{"compound": "Cu5Pt5Y2", "space_group": "Pmmm, orthorhombic", "system": "neutral Pt_{Cu} (next to 3 Cu and 5 Pt), 24-atom supercell, elemental reference states", "method": "PBEsol", "formation energy [eV]": -0.26}
{"compound": "Fe3Ni3Pt2", "space_group": "P4mm, tetragonal", "system": "neutral H_{i}, 32-atom supercell, elemental reference states", "method": "BEEF-vdW", "remark": "doubtful: it includes the strain energy of another functional's geometry", "formation energy [eV]": 0.32}
{"compound": "Bi2Se3", "space_group": "P-1", "system": "neutral Bi vacancy (site 2 of 2), 30-atom cell, Bi-rich", "method": "PBEsol", "formation energy [eV]": 3.70}
{"compound": "LiO6ScTi2", "space_group": "Pmc2_1, orthorhombic", "system": "neutral Ti_{Sc}, 40-atom supercell, elemental reference states", "method": "r2SCAN", "formation energy [eV]": 2.21}
{"compound": "CSY2", "space_group": "R-3m, rhombohedral", "system": "neutral Cu_{i}, 28-atom supercell, elemental reference states", "method": "PET-OMat-S (machine-learned potential)", "formation energy [eV]": 2.12}
{"compound": "As3Ir6SiSr", "space_group": "P-6m2, hexagonal", "system": "neutral V_{Ir} (10-fold site), 33-atom supercell, elemental reference states", "method": "PET-OMat-S (machine-learned potential)", "formation energy [eV]": 0.47}
{"compound": "Ge11Sn", "space_group": "P31m, trigonal", "system": "neutral V_{Ge} (site 5 of 5), in the germanium-rich limit, using a cell of 36 atoms", "method": "HSE06", "remark": "doubtful: it includes the strain energy of another functional's geometry", "formation energy [eV]": 2.94}
{"compound": "CaCu12", "space_group": "C2/m, monoclinic", "system": "neutral V_{Cu} (site 3 of 3), in the calcium-rich limit, using a cell of 26 atoms", "method": "HSE06", "remark": "doubtful: it includes the strain energy of another functional's geometry", "formation energy [eV]": 0.84}